First-principles data

crystal, space group, case, method, mean NN distance [Å], height difference Δz between the highest and lowest atoms [Å], mean layer spacing [Å]
molybdenum rhenium sulfide (MoReS4), #51, "sheet, 2 monolayers", PBE+D3(BJ), 2.387, 9.345, 6.044